First-principles data

- Zr₄GeTe₅ (space group C2/m): r2SCAN+rVV10 unscreened free-carrier plasma energy ħω_p 2.73 eV, smallest principal value of unscreened ħω_p 1.51 eV, lowest volume plasmon energy Ep 17.30 eV, total solar absorptance of an opaque surface 57 %, luminous transmittance T_lum for a 10 nm thin film 39 %, hyperbolic bandwidth 0.07 eV
- LaPd₃Se₄ (space group Pm3̄n): r2SCAN meta-GGA unscreened free-carrier plasma energy ħω_p 2.43 eV, lowest volume plasmon energy Ep 15.83 eV, total solar absorptance of an opaque surface 61 %, luminous transmittance T_lum for a 10 nm thin film 35 %, avg. Im ε_inter for λ from 800 to 2500 nm 8.8
- Sc₅MgGa₄ (space group P4/mmm): r2SCAN meta-GGA unscreened free-carrier plasma energy ħω_p 2.98 eV, smallest principal value of unscreened ħω_p 2.11 eV, lowest volume plasmon energy Ep 13.97 eV, localized surface plasmon resonance quality factor −ε1/ε2 at 633 nm 0.12, total solar absorptance of an opaque surface 41 %, luminous transmittance T_lum for a 10 nm thin film 19 %
- Zn₃Al (space group P4/mmm): r2SCAN meta-GGA unscreened free-carrier plasma energy ħω_p 11.45 eV, smallest principal value of unscreened ħω_p 11.12 eV, lowest volume plasmon energy Ep 13.41 eV, localized surface plasmon resonance quality factor −ε1/ε2 at 633 nm 2.3, total solar absorptance of an opaque surface 11 %, luminous transmittance T_lum for a 10 nm thin film 16 %
- YPt3Ga2 (space group P63/mmc): r2SCAN meta-GGA unscreened free-carrier plasma energy ħω_p 5.28 eV, smallest principal value of unscreened ħω_p 4.43 eV, lowest volume plasmon energy Ep 13.85 eV, localized surface plasmon resonance quality factor −ε1/ε2 at 633 nm 0.44, total solar absorptance of an opaque surface 40 %, luminous transmittance T_lum for a 10 nm thin film 44 %
- LaIn₂Bi (space group P4/mmm): r2SCAN+rVV10 unscreened free-carrier plasma energy ħω_p 6.25 eV, smallest principal value of unscreened ħω_p 5.95 eV, lowest volume plasmon energy Ep 10.89 eV, localized surface plasmon resonance quality factor −ε1/ε2 at 633 nm 0.96, total solar absorptance of an opaque surface 28 %, luminous transmittance T_lum for a 10 nm thin film 27 %
- Zr₃Ti₃CoAs₂ (space group P6̄2m): r2SCAN meta-GGA unscreened free-carrier plasma energy ħω_p 2.76 eV, smallest principal value of unscreened ħω_p 1.83 eV, lowest volume plasmon energy Ep 18.18 eV, total solar absorptance of an opaque surface 45 %, luminous transmittance T_lum for a 10 nm thin film 28 %, hyperbolic bandwidth 0.00 eV
- Ca2Ag4Ga5 (space group Immm): r2SCAN meta-GGA unscreened free-carrier plasma energy ħω_p 4.40 eV, smallest principal value of unscreened ħω_p 3.05 eV, lowest volume plasmon energy Ep 11.55 eV, localized surface plasmon resonance quality factor −ε1/ε2 at 633 nm 0.54, total solar absorptance of an opaque surface 34 %, luminous transmittance T_lum for a 10 nm thin film 25 %
- Ca₂Ir₂GaAl (space group Ibam): r2SCAN meta-GGA unscreened free-carrier plasma energy ħω_p 3.34 eV, smallest principal value of unscreened ħω_p 1.87 eV, lowest volume plasmon energy Ep 13.30 eV, total solar absorptance of an opaque surface 39 %, luminous transmittance T_lum for a 10 nm thin film 26 %, hyperbolic bandwidth 0.00 eV
- ZrRh₄Zn₃ (space group R3̄m): r2SCAN meta-GGA unscreened free-carrier plasma energy ħω_p 4.58 eV, smallest principal value of unscreened ħω_p 4.18 eV, lowest volume plasmon energy Ep 14.51 eV, total solar absorptance of an opaque surface 44 %, luminous transmittance T_lum for a 10 nm thin film 24 %, hyperbolic bandwidth 0.00 eV
- Ca₃AgIn (space group Cmcm): r2SCAN meta-GGA unscreened free-carrier plasma energy ħω_p 4.03 eV, smallest principal value of unscreened ħω_p 3.32 eV, lowest volume plasmon energy Ep 10.11 eV, localized surface plasmon resonance quality factor −ε1/ε2 at 633 nm 1.6, total solar absorptance of an opaque surface 33 %, luminous transmittance T_lum for a 10 nm thin film 61 %
- NbNi₂Pd₃ (space group Cmmm): r2SCAN meta-GGA unscreened free-carrier plasma energy ħω_p 3.56 eV, smallest principal value of unscreened ħω_p 2.64 eV, total solar absorptance of an opaque surface 37 %, luminous transmittance T_lum for a 10 nm thin film 12 %, hyperbolic bandwidth 0.00 eV, avg. Im ε_inter for λ from 800 to 2500 nm 46
- Zr₂Ru₅ZnSi₂ (space group P4/mbm): r2SCAN meta-GGA unscreened free-carrier plasma energy ħω_p 2.77 eV, smallest principal value of unscreened ħω_p 2.10 eV, lowest volume plasmon energy Ep 20.68 eV, total solar absorptance of an opaque surface 48 %, luminous transmittance T_lum for a 10 nm thin film 19 %, hyperbolic bandwidth 0.00 eV
- Ru3CuAl4 (space group Pmmm): r2SCAN meta-GGA unscreened free-carrier plasma energy ħω_p 4.88 eV, smallest principal value of unscreened ħω_p 4.18 eV, lowest volume plasmon energy Ep 21.68 eV, total solar absorptance of an opaque surface 46 %, luminous transmittance T_lum for a 10 nm thin film 27 %, hyperbolic bandwidth 0.00 eV
- NbVNiRh (space group Pmmm): r2SCAN meta-GGA unscreened free-carrier plasma energy ħω_p 4.89 eV, smallest principal value of unscreened ħω_p 4.58 eV, lowest volume plasmon energy Ep 9.16 eV, localized surface plasmon resonance quality factor −ε1/ε2 at 633 nm 0.19, total solar absorptance of an opaque surface 35 %, luminous transmittance T_lum for a 10 nm thin film 16 %
- CrP₂ (space group C2/m): r2SCAN meta-GGA unscreened free-carrier plasma energy ħω_p 2.19 eV, smallest principal value of unscreened ħω_p 1.50 eV, total solar absorptance of an opaque surface 53 %, luminous transmittance T_lum for a 10 nm thin film 24 %, hyperbolic bandwidth 0.01 eV, avg. Im ε_inter for λ from 800 to 2500 nm 11
- AuMo₆Se₆ (space group C2/m): r2SCAN+rVV10 unscreened free-carrier plasma energy ħω_p 1.44 eV, smallest principal value of unscreened ħω_p 0.59 eV, lowest volume plasmon energy Ep 20.69 eV, total solar absorptance of an opaque surface 59 %, luminous transmittance T_lum for a 10 nm thin film 26 %, hyperbolic bandwidth 0.00 eV
- Ca₂RhAl (space group R3m): r2SCAN+rVV10 unscreened free-carrier plasma energy ħω_p 4.40 eV, smallest principal value of unscreened ħω_p 4.13 eV, lowest volume plasmon energy Ep 8.47 eV, localized surface plasmon resonance quality factor −ε1/ε2 at 633 nm 0.58, total solar absorptance of an opaque surface 37 %, luminous transmittance T_lum for a 10 nm thin film 42 %
- Mg₂WRh₅B₂ (space group P4/mbm): r2SCAN meta-GGA unscreened free-carrier plasma energy ħω_p 3.64 eV, smallest principal value of unscreened ħω_p 2.89 eV, lowest volume plasmon energy Ep 16.82 eV, total solar absorptance of an opaque surface 46 %, luminous transmittance T_lum for a 10 nm thin film 26 %, hyperbolic bandwidth 0.00 eV
- ZrTiMoRh (space group P4mm): r2SCAN meta-GGA unscreened free-carrier plasma energy ħω_p 4.55 eV, smallest principal value of unscreened ħω_p 4.24 eV, lowest volume plasmon energy Ep 11.29 eV, total solar absorptance of an opaque surface 37 %, luminous transmittance T_lum for a 10 nm thin film 17 %, hyperbolic bandwidth 0.00 eV
- HfZrBi₄ (space group P2/m): r2SCAN+rVV10 unscreened free-carrier plasma energy ħω_p 5.25 eV, smallest principal value of unscreened ħω_p 1.59 eV, lowest volume plasmon energy Ep 15.63 eV, localized surface plasmon resonance quality factor −ε1/ε2 at 633 nm 0.13, total solar absorptance of an opaque surface 43 %, luminous transmittance T_lum for a 10 nm thin film 19 %
- Hf₂GeSb (space group R3m): r2SCAN meta-GGA unscreened free-carrier plasma energy ħω_p 3.30 eV, smallest principal value of unscreened ħω_p 2.15 eV, lowest volume plasmon energy Ep 17.93 eV, total solar absorptance of an opaque surface 53 %, luminous transmittance T_lum for a 10 nm thin film 25 %, hyperbolic bandwidth 0.00 eV
- Ba₂Ir₂In (space group C2/c): r2SCAN meta-GGA unscreened free-carrier plasma energy ħω_p 2.60 eV, smallest principal value of unscreened ħω_p 1.90 eV, lowest volume plasmon energy Ep 10.75 eV, total solar absorptance of an opaque surface 52 %, luminous transmittance T_lum for a 10 nm thin film 27 %, hyperbolic bandwidth 0.00 eV
- Zr₄Ni₃Rh (space group Pmm2): r2SCAN meta-GGA unscreened free-carrier plasma energy ħω_p 3.43 eV, smallest principal value of unscreened ħω_p 3.08 eV, lowest volume plasmon energy Ep 14.41 eV, localized surface plasmon resonance quality factor −ε1/ε2 at 633 nm 0.06, total solar absorptance of an opaque surface 41 %, luminous transmittance T_lum for a 10 nm thin film 22 %